Computed values

Q: What does PBEsol give for Zr4Co3NiSi4 (I-42m) (biaxially strained by +1.5% in the (001) plane) (remark: doubtful: the smearing may have much effect on the result)?
A: The magnetic moment is 0.21 μB/atom.